Computed values

When zirconium diselenide (ZrSe2) (space group P63/mmc) is calculated with r²SCAN+D3(BJ), the ΔE relative to P42/nmc is -105.0 meV/atom.

When zirconium disulfide (ZrS2) (space group P21/c) is calculated with AM05 (remark: doubtful: it includes the strain energy of another functional's geometry), the ΔE relative to P42/nmc is -169.3 meV/atom.

We ran revPBE on hafnium disulfide (HfS2) (space group Pca21) (remark: doubtful: it includes the strain energy of another functional's geometry) and found that its ΔE relative to P42/nmc is -120.5 meV/atom.

We ran GGA-PBE on rutile-type zirconia (space group P42/mnm) (remark: doubtful: it includes the strain energy of another functional's geometry) and found that its ΔE relative to P42/nmc is 7.17 meV/atom.